When boron substituting for hafnium (B_Hf) in monoclinic hafnium(IV) oxide (space group P21/c) (charge -1, C1 symmetry, local vibrational mode: the highest of 3) is calculated with r2SCAN (remark: its lab check passed, but had no case like this), the ¹¹B→¹⁰B isotope shift of the harmonic frequency for the defect's B atom is 46.6 cm⁻¹ and the harmonic wavenumber shift Δν for ¹⁸O-for-¹⁶O substitution at one oxygen atom 1.36 Å from the defect's boron is -12.0 cm⁻¹.